First-principles data

Bi2EuCa2 (P-3m1) | r²SCAN+rVV10 | shortest Ca–Bi distance: 3.14 Å | shortest Eu–Bi distance: 3.49 Å
PdNa2Br6 (P2_1/c) | r²SCAN+rVV10 | electron occupation of the 4d subshell per palladium atom: 8.5 | normalized first moment of the occupied Pd 4d projected density of states about the VBM: -3.32 eV | electron occupation of the 4p subshell per bromine atom: 5.4 | normalized first moment of the occupied Br 4p projected density of states about the VBM: -1.46 eV